Computed values

Ac₄O₉ (R3c), no spin
functional: HSE06 hybrid DFT
theoretical minimum vertical gap between the valence and conduction bands: 4.75 eV
theoretical density: 7.70 g/cm3